Formula & Case & Functional & Remark & Reaction energy from the separated reactants to the product [eV] \\
\hline
Ge(111) covered by 1 ML F (one per top Ge atom) & etch step (*Ge)2GeF2 + Cl2(g) → (*Ge)GeClF2 + *GeCl (Cl2 breaking the Ge-Ge back bond; once the site has reacted with 1 F2), 1.25 nm² cell & r2SCAN+rVV10 & not checked against measurements; an adsorbed atom starts beneath the surface; other bonds change too & -1.70 \\